- Ba3BiO6 [P21/c]: r²SCAN formation energy -2.13 eV/atom
- orthorhombic Ta3N3SeS2 [Pmmn]: B3LYP formation energy -1.12 eV/atom
- Sr7Ga4TiTa4O24 [R3]: r²SCAN formation energy -3.01 eV/atom
- trigonal Sb4As2Te3 [P-3m1]: r2SCAN+D4 formation energy -0.03 eV/atom
- BN [F-43m]: PBEsol formation energy -1.35 eV/atom [measured: formation enthalpy = -266.1 kJ/mol (cubic (c-BN), 298 K)]
- rhombohedral Sn2Te2S [R-3m]: rev-vdW-DF2 formation energy -0.27 eV/atom
- monoclinic InGa2AlO6 [P2_1/c]: r2SCAN+rVV10 formation energy -2.37 eV/atom
- monoclinic In4WO5 [P2_1]: r²SCAN formation energy -1.52 eV/atom
- triclinic Bi2RuO6 [P-1]: r²SCAN formation energy -1.15 eV/atom
- Cu4OI2 [Cm]: r2SCAN+rVV10 formation energy -0.29 eV/atom
- Ca2VMoN4 [P63/mmc]: r²SCAN formation energy -1.14 eV/atom
- tetragonal Mo4Si [P-4m2]: r²SCAN formation energy -0.23 eV/atom
- hexagonal WOs [P-6m2]: r²SCAN formation energy 0.14 eV/atom
- tetragonal AgCuPtS2 [P-4m2]: r2SCAN+rVV10 formation energy -0.27 eV/atom
- orthorhombic Ca2NiAg [Imma]: r²SCAN formation energy -0.17 eV/atom
- C13Sb2H2Br6 [P-1]: r2SCAN+rVV10 formation energy -0.22 eV/atom
- PtHfTeSe6 [P-31c]: r2SCAN+rVV10 formation energy -0.59 eV/atom
- cubic Cs2Hg3Sn2 [P-43m]: r²SCAN formation energy -0.19 eV/atom
- Sr2AlSbO5 [Pca21]: r²SCAN formation energy -2.75 eV/atom
- tetragonal Ti5W3In2 [P4/mmm]: r²SCAN formation energy -0.14 eV/atom
- NiCuAuSe [I4/mmm]: r2SCAN+rVV10 formation energy -0.05 eV/atom
- cubic LiCdBi [F-43m]: r2SCAN+rVV10 formation energy -0.32 eV/atom
- orthorhombic Be2CON2 [Pmn2_1]: r2SCAN+rVV10 formation energy -1.42 eV/atom
- triclinic Sc3WO6 [P-1]: HSE06 formation energy -3.08 eV/atom
- orthorhombic YGa4N5 [Pmn2_1]: r²SCAN formation energy -0.83 eV/atom
- LiTi2VN4 [I-4m2]: r²SCAN formation energy -1.52 eV/atom
- monoclinic ScIn3O6 [C2]: r²SCAN formation energy -2.34 eV/atom
- τ-MnAl [P4/mmm]: r²SCAN formation energy -0.33 eV/atom [measured: MnAl (phase not stated): formation enthalpy = -43.4 kJ/mol]
- orthorhombic Ti5SiSb2 [Pnma]: r²SCAN formation energy -0.64 eV/atom
- hexagonal Ni2Ir2S5 [P6_3/mmc]: r2SCAN+rVV10 formation energy -0.34 eV/atom
- ScSb3Te6 [P21/m]: r2SCAN+rVV10 formation energy -0.40 eV/atom
- monoclinic Fe11O16 [Cm]: r2SCAN+U formation energy -1.60 eV/atom